compound  space group  functional  theoretical band gap E_g [eV]
SrBr3  Pmmn  HSE06  0.00